First-principles data

Q: What does r2SCAN+D3(BJ)-ATM give for a neutral Ag interstitial in CsAg3Br6 in P1 (30-atom cell, from the pure elements)?
A: The energy of formation is -0.78 eV.

Q: What does SevenNet-0 (machine-learned potential) give for a neutral v_V center in Au1 C1 Hf2 V1 in P4/mmm, no. 123 (30-atom cell, chemical potentials of the pure elements)?
A: The energy of formation is 1.38 eV.

Q: What does MS2 give for a neutral V_O center (site 3 of 3) in wattersite (CrHg5O6) (24-atom cell, chemical potentials of the pure elements) (remark: doubtful: it includes the strain energy of another functional's geometry)?
A: The energy of formation is 1.45 eV.

Task: estimate the rVV10 result for a neutral O_i center in Mo3 S3 Se2 Te1 in P1, no. 1 (36-atom cell, chemical potentials of the pure elements) (remark: doubtful: it relaxed to a cell whose proportions differ from the given one's by over 8%).
Answer: energy of formation 0.75 eV

Q: What does vdW-DF-cx give for a neutral Ir vacancy in Mg4IrPdIn2 in P-6m2 (32-atom cell, from the pure elements) (remark: doubtful: it includes the strain energy of another functional's geometry)?
A: The energy of formation is 1.53 eV.

Q: What does rMS-RPBEl give for a neutral V_Mg center in Li2 Mg1 N2 Zn1 in R3m, no. 160 (24-atom cell, chemical potentials of the pure elements)?
A: The energy of formation is 3.97 eV.

Q: What does r2SCAN+SOC give for a neutral C_i center in Bi3 Mg4 in I-43d, no. 220 (supercell size: 28 atoms, chemical potential limit: Bi-rich) (remark: doubtful: it includes the strain energy of another functional's geometry)?
A: The energy of formation is 3.10 eV.

Task: estimate the r2SCAN result for a neutral V_Br center in Br6 Hg2 K1 Na1 in R-3, no. 148 (40-atom cell, chemical potentials of the pure elements).
Answer: energy of formation 2.23 eV